According to HSE06, barium on the potassium site in NaKPH (space group P3m1) (site fraction 1/18) (remark: doubtful) has a net spin magnetization integrated over the cell of 1 μB.

According to r2SCAN, the neutral oxygen vacancy in PbNiK2N6O12 (space group Fm-3) (44-atom simulation cell) has a net spin magnetization integrated over the cell of 4 μB and a largest on-site spin moment of 1.516 μB.

At the r2SCAN+rVV10 level, Na substituting for Se in beta-GaSe (space group P63/mmc) (1 in 16) (remark: doubtful: the moment doesn't fit the electron count, so bands are partly filled on this k-mesh) shows a net spin magnetization integrated over the cell of 0.778 μB and a largest on-site spin moment of 0.076 μB.

At the M05 level, chlorine on the selenium site in CrRbSe2 (space group P-3m1) (site fraction 1/18) shows a net spin magnetization integrated over the cell of 28 μB and a largest on-site spin moment of 3.572 μB.

According to HSE06, the neutral germanium vacancy in GeSi2 (space group P63/mmc) (36-atom simulation cell) has a net spin magnetization integrated over the cell of 2 μB and a largest on-site spin moment of 0.191 μB.

According to PBEsol, O substituting for C (site 3 of 4) in 8H-SiC (space group P63mc) (3.12% O) (remark: doubtful: the moment doesn't fit the electron count, so bands are partly filled on this k-mesh) has a net spin magnetization integrated over the cell of 0.594 μB and a largest on-site spin moment of 0.047 μB.

At the PBEsol level, a neutral H vacancy (2-fold site) in KH3Cu2P2O8F2 (space group C2/m) (36-atom cell) shows a net spin magnetization integrated over the cell of 3 μB and a largest on-site spin moment of 0.475 μB.

According to WC, a neutral Ni interstitial in KNiRhCl6 (space group P312) (27-atom cell) has a net spin magnetization integrated over the cell of 6 μB and a largest on-site spin moment of 1.370 μB.

At the HSE12 level, chlorine on the oxygen site (site 11 of 12) in Al15Fe9O32 (space group C2/m) (site fraction 1/32) (remark: not the ground state) shows a net spin magnetization integrated over the cell of 36 μB and a largest on-site spin moment of 3.667 μB.

According to PBEsol, cadmium on the silver site in AgC2N2H4S (space group P-1) (site fraction 1/6) has a net spin magnetization integrated over the cell of 1 μB and a largest on-site spin moment of 0.194 μB.

According to optB86b-vdW, tungsten on the tin site in stannite-type SnZnCu2S4 (site fraction 1/5) has a net spin magnetization integrated over the cell of 1.923 μB and a largest on-site spin moment of 1.292 μB.

At the HSE06 level, the neutral nitrogen vacancy (next to 2 Co) in CuCoCa2N2 (space group Pmmm) (24-atom simulation cell) (remark: doubtful) shows a net spin magnetization integrated over the cell of 0.250 μB and a largest on-site spin moment of 2.017 μB.

According to PBEsol, lithium on the nickel site in cubic perovskite NiRbF3 (site fraction 1/6) (remark: doubtful: the moment doesn't fit the electron count, so bands are partly filled on this k-mesh) has a net spin magnetization integrated over the cell of 1.342 μB and a largest on-site spin moment of 1.594 μB.

According to LDA, a neutral Ni-on-As antisite in NiBiAsO5 (space group P-1) (32-atom cell) has a net spin magnetization integrated over the cell of 8.995 μB and a largest on-site spin moment of 1.532 μB.

According to r2SCAN, a neutral Bi interstitial in Sr4Bi2O (space group P21/m) (28-atom cell) has a net spin magnetization integrated over the cell of 1 μB and a largest on-site spin moment of 0.207 μB.

According to PBEsol, the neutral lanthanum vacancy in InLaOSe2 (space group Aem2) (30-atom simulation cell) (remark: doubtful) has a net spin magnetization integrated over the cell of 0.265 μB and a largest on-site spin moment of 0.033 μB.